Computed values

formula & space group & theory & heat of formation [eV per atom] \\
\hline
NbO(PO$_4$) & P-4m2, tetragonal & DFT-r2SCAN & -2.68 \\
Mn$_6$Co$_3$Sn$_7$ & R-3m, rhombohedral & DFT-r2SCAN & 0.01 \\